DFT results

Ba2CuFeO3S (P4/nmm, no. 129), biaxial ε_∥ = -1.2%, (100) plane by mBEEF => net magnetization 0.6 μB/atom